DFT results

Crystal  Symmetry  Case  Method  Remark  Result  measured
In2Al2PAs3  Amm2  Se substituting for As (site 1 of 2), 1 in 12  DFT-HSE06  -  calculated largest gap near EF 1.421 eV; calculated energy gap between occupied and unoccupied states 0.000 eV  -
zircon gadolinium vanadate  -  germanium incorporated on the oxygen sublattice (Ge_O), 1 in 24  RS-DDH  doubtful  calculated largest gap near EF 1.945 eV  -
LaPtSbO6  P312  neutral Sb interstitial, 54-atom cell  DFT-HSE06  -  calculated largest gap near EF 1.772 eV; calculated energy gap between occupied and unoccupied states 1.345 eV; total magnetization of the cell 1 μ_B; maximum local spin moment 0.248 μ_B  -
indium gallium aluminum nitride InGa2Al2N5  Imm2  neutral gallium on the aluminum site (Ga_Al), 30-atom cell  DFT-PBEsol  -  calculated largest gap near EF 1.656 eV; calculated energy gap between occupied and unoccupied states 1.656 eV  -
magnesium tin telluride MgSn5Te6  C2/m  gold incorporated on the tin sublattice (Au_Sn) (site 2 of 3), 1 in 15  DFT-HSE06  -  calculated largest gap near EF 0.237 eV; calculated energy gap between occupied and unoccupied states 0.000 eV  -
ThPbI6  P-31c  -  DD-r2SCANH  -  calculated largest gap near EF 3.700 eV; calculated energy gap between occupied and unoccupied states 3.700 eV  -
molybdenum bismuth fluoride MoBiF6  R-3  -  AM05  -  calculated largest gap near EF 1.396 eV; calculated energy gap between occupied and unoccupied states 1.396 eV  -
SnGeTe2  Fdd2  neutral tin on the germanium site (Sn_Ge), 32-atom cell  DFT-HSE06  -  calculated largest gap near EF 0.533 eV; calculated energy gap between occupied and unoccupied states 0.533 eV  -
wurtzite-stannite MgCu2SiSe4  -  tungsten incorporated on the silicon sublattice (W_Si), 25% W  DD-r2SCANH  -  calculated largest gap near EF 1.826 eV; calculated energy gap between occupied and unoccupied states 1.826 eV; total magnetization of the cell 2 μ_B; maximum local spin moment 1.300 μ_B  -
Cd2Hg2STe3  Pmm2  neutral Hg vacancy (next to 4 Te), 32-atom cell  DFT-HSE06  -  calculated largest gap near EF 0.766 eV; calculated energy gap between occupied and unoccupied states 0.000 eV  -
Mg2Cd3Se2Te3  Cm  Sb substituting for Te (site 2 of 3), 1 in 9  WC  -  calculated largest gap near EF 0.736 eV; calculated energy gap between occupied and unoccupied states 0.000 eV  -
SiTeI  C2/m  Se substituting for Te, 16.7% Se  optB86b-vdW  -  calculated largest gap near EF 1.030 eV; calculated energy gap between occupied and unoccupied states 1.030 eV  -
CsRbIn2O2  Cm  neutral H interstitial, 36-atom cell  DFT-r2SCAN  -  calculated largest gap near EF 0.593 eV; calculated energy gap between occupied and unoccupied states 0.593 eV  -
BeCd3S4  P-43m  Sb substituting for S, 1 in 16  DFT-r2SCAN  -  calculated largest gap near EF 1.115 eV; calculated energy gap between occupied and unoccupied states 0.000 eV  -
germanium disulfide (GeS2)  P42/nmc  iodine incorporated on the sulfur sublattice (I_S), 1 in 16  r2SCAN-L  -  calculated largest gap near EF 1.085 eV; calculated energy gap between occupied and unoccupied states 0.000 eV  undoped GeS2 (amorphous, glass): optical gap = 3.2 eV (approximate)
Ag2HPS4  P1  arsenic incorporated on the phosphorus sublattice (As_P), 1 in 4  B3LYP  -  calculated largest gap near EF 2.736 eV; calculated energy gap between occupied and unoccupied states 2.736 eV  -
magnesium acetylide (MgC2)  P42/mnm  gold incorporated on the magnesium sublattice (Au_Mg), 12.5% Au  RS-DDH  doubtful  calculated largest gap near EF 1.758 eV  -
SnGe2Si9  Cm  Bi substituting for Sn, 1 in 4  DFT-r2SCAN  -  calculated largest gap near EF 0.506 eV; calculated energy gap between occupied and unoccupied states 0.000 eV  -
Sb6STe8  -  neutral tellurium monovacancy (V_Te) (site 2 of 3) in a sheet, 30-atom cell  DFT-HSE06  -  calculated largest gap near EF 1.108 eV; calculated energy gap between occupied and unoccupied states 1.108 eV  -
BTO (BaTiO3)  C2221  cesium incorporated on the barium sublattice (Cs_Ba) (site 1 of 2), 1 in 6  DFT-HSE06  -  calculated largest gap near EF 1.505 eV; calculated energy gap between occupied and unoccupied states 1.436 eV; total magnetization of the cell 1 μ_B; maximum local spin moment 0.676 μ_B  undoped BaTiO3 (tetragonal, P4mm): band gap = 3.3 eV
LaRuSbO6  P312  Bi substituting for Ru, 1 in 6  DFT-HSE06  -  calculated largest gap near EF 0.663 eV; calculated energy gap between occupied and unoccupied states 0.000 eV; total magnetization of the cell 11 μ_B; maximum local spin moment 1.592 μ_B  -
scandium bismuth telluride ScBiTe3  -  neutral scandium on the bismuth site (Sc_Bi) in a sheet, 35-atom cell  DFT-HSE06  -  calculated largest gap near EF 1.912 eV; calculated energy gap between occupied and unoccupied states 1.912 eV  -
lanthanum niobium oxide La2NbO5  I4/m  neutral oxygen monovacancy (V_O) (next to 1 Nb), 32-atom cell  DFT-HSE06  doubtful: the moment doesn't fit the electron count, so bands are partly filled on this k-mesh  calculated largest gap near EF 1.140 eV; calculated energy gap between occupied and unoccupied states 0.000 eV; total magnetization of the cell 1 μ_B; maximum local spin moment 0.374 μ_B  -
sodium thallium iodide Na4TlI5  Immm  lithium incorporated on the sodium sublattice (Li_Na) (site 1 of 2), 1 in 12  r2SCAN+rVV10  -  calculated largest gap near EF 3.284 eV; calculated energy gap between occupied and unoccupied states 3.284 eV  -